DFT results

formula; space group; lab value; functional; E_f [eV/atom]
CsPrCoS3; No. 63; -; r2SCAN+rVV10; -1.55
CoGe; No. 189; -; DFT-PBEsol; -0.30
CoTa9O24; No. 1; -; r2SCAN+rVV10; -2.97
Nb2Zn3Ga3; No. 69; -; DFT-r2SCAN; -0.29
TlAsO3; No. 14; -; DFT-r2SCAN; -1.21
Cs4KGeAs3; No. 62; -; DFT-HSE06; -0.45
CuTe2; No. 62; -; DFT-PBEsol; -0.01
Nb5Ga2Si; No. 140; -; DFT-PBEsol; -0.47
In2WN4; No. 122; -; r2SCAN+rVV10; -0.21
W5Mo4Re3C12; No. 123; -; DFT-r2SCAN; 0.66
gamma-MnS; No. 186; MnS (amorphous): formation enthalpy = -51.1 kcal/mol, or -1.11 eV/atom (298 K, precipitated, pink); r2SCAN+rVV10; -1.10
Hf3NbNi2; No. 227; -; DFT-r2SCAN; -0.23
Nb5Ni2B5; No. 63; -; DFT-r2SCAN; -0.71
Fe3GeTe2; No. 194; -; DFT-r2SCAN; -0.07
Sr4TiMo3O12; No. 123; -; DFT-r2SCAN; -2.84
WAlGe; No. 15; -; DFT-r2SCAN; 0.03